DFT results

monoclinic thallium platinum rhodium selenide Tl2PtRh2Se6 in C2/m by r2SCAN+rVV10 => mean Bader basin volume (Tl) 29.6 Å³, mean Bader basin volume (Pt) 17.9 Å³, mean Bader basin volume (Rh) 15.7 Å³, mean Bader basin volume (Se) 25.5 Å³
Mg6AuZn in I4/mmm by r²SCAN => mean Bader basin volume (Mg) 14.6 Å³, mean Bader basin volume (Au) 40.7 Å³, mean Bader basin volume (Zn) 30.5 Å³
BaPd2Au3 in P6/mmm by r²SCAN => elastic constant (C11) 143 GPa, elastic constant (C12) 78.0 GPa, elastic constant (C13) 83.3 GPa, elastic constant (C33) 194 GPa, elastic constant (C44) 45.1 GPa
tetragonal intermetallic FePdPtZn in I-4m2 by r²SCAN => sizes of spin moments (with spin-orbit coupling, Fe) 3.41 μB, sizes of spin moments (with spin-orbit coupling, Pd) 0.24 μB, sizes of spin moments (with spin-orbit coupling, Pt) 0.29 μB, net spin moment (with spin-orbit coupling) 3.84 μB per formula unit
monoclinic ClNpO4P in C2/m by r²SCAN => electron density of states mass 14 m_e, effective density of conduction states at 300 K 1.3e+21 per cm³, distance to the next conduction band of its spin 0.00 eV, hole mass 9.0 m_e, hole density of states mass 12 m_e, effective density of valence states at 300 K 9.9e+20 per cm³
hexagonal GeN3Ti4 in P63/mmc by r²SCAN => reflectance (450 nm) 55 %, reflectance (550 nm) 71 %, reflectance (633 nm) 70 %, reflectance (650 nm) 69 %
Y5PtAu4 in P4/mmm by r²SCAN => interband ε2 (0.5 eV) 65, interband ε2 (0.75 eV) 39, interband ε2 (1 eV) 19, interband ε2 (1.25 eV) 12, interband ε2 (1.5 eV) 6.2, interband ε2 (2 eV) 5.1
monoclinic bismuth indium sulfide BiIn3S6 in P21/m by HSE => calculated least direct gap 2.38 eV, calculated band gap with spin-orbit coupling 1.97 eV, calculated least direct gap with spin-orbit coupling 2.03 eV
cubic palladium titanium selenide Pd3TiSe4 in P-43m by r2SCAN+rVV10 => elastic constant (C11) 55.3 GPa, elastic constant (C12) 22.2 GPa, elastic constant (C44) 4.5 GPa
C15H14N2O2 in P-1 by r2SCAN+rVV10 => nearest neighbours (O–N) 1.44 Å
C4H8O2S2 in P21/c by r2SCAN+rVV10 shifted to the HSE06 gap => refractive index at long wavelengths 1.71, electronic permittivity 2.92, refractive index at 589 nm 1.73, birefringence at long wavelengths 0.097, birefringence at 589 nm 0.102, Abbe number 49
hexagonal chromium manganese phosphide CrMnP in P-62m by r²SCAN => electrons per atom (filled shells, Cr 3d) 5.1, band centre from the Fermi level (filled shells, Cr 3d) -2.10 eV, electrons per atom (filled shells, Mn 3d) 5.7, band centre from the Fermi level (filled shells, Mn 3d) -2.81 eV, electrons per atom (filled shells, P 3p) 4.1, band centre from the Fermi level (filled shells, P 3p) -4.64 eV